DFT results

* triclinic C16H20MnN2O18 (P-1): r²SCAN+U+rVV10 mean spins with what they induce (Mn) 5 μB
* orthorhombic cesium copper protactinium telluride (CsCuPaTe3) (Cmcm): r²SCAN+rVV10 sizes of spin moments (with spin-orbit coupling, Pa) 0.97 μB
* monoclinic cerium cadmium bromide (CeCdBr6) (C2/m): r²SCAN+rVV10 electrons per atom (filled shells, Ce 5d) 2.0, electrons per atom (filled shells, Ce 4f) 1.0, band centre from the valence band top (filled shells, Ce 4f) -0.76 eV, electrons per atom (filled shells, Cd 4d) 10, band centre from the valence band top (filled shells, Cd 4d) -7.22 eV, electrons per atom (filled shells, Br 4p) 5.3
* C4H14N2O6S2Zn (C2/c): r²SCAN+rVV10 mean Bader basin volume (N) 13.4 Å³, mean Bader basin volume (H) 5.0 Å³, mean Bader basin volume (Zn) 10.8 Å³, mean Bader basin volume (C) 8.2 Å³, mean Bader basin volume (O) 16.8 Å³, mean Bader basin volume (S) 13.8 Å³